DFT results

compound	symmetry	functional	result
Li3CuFe2O6	C2/m	r²SCAN+U	calculated minimum vertical gap between the valence and conduction bands 1.00 eV
AgMnBr5	P1	HSE06	calculated minimum vertical gap between the valence and conduction bands 0.93 eV
EuHf(BO3)2	R-3	HSE06	calculated minimum vertical gap between the valence and conduction bands 3.37 eV; calculated E_gap with SO coupling 3.07 eV
YbMg2Sb2	P-3m1	HSE06	calculated minimum vertical gap between the valence and conduction bands 1.78 eV; calculated E_gap with SO coupling 0.65 eV; calculated smallest same-k valence-to-conduction gap with SOC 1.19 eV
CoPa6Cl15	Im-3m	r²SCAN+U+rVV10	calculated minimum vertical gap between the valence and conduction bands 0.73 eV; calculated E_gap with SO coupling 0.38 eV
BaLaAuTe3	Pnma	HSE06	calculated minimum vertical gap between the valence and conduction bands 1.38 eV; calculated E_gap with SO coupling 1.17 eV; calculated smallest same-k valence-to-conduction gap with SOC 1.17 eV
ScInF6	R-3	HSE06	calculated minimum vertical gap between the valence and conduction bands 8.37 eV; calculated E_gap with SO coupling 8.36 eV
SrCu(OH)4·H2O	P2/c	HSE06	calculated minimum vertical gap between the valence and conduction bands 4.31 eV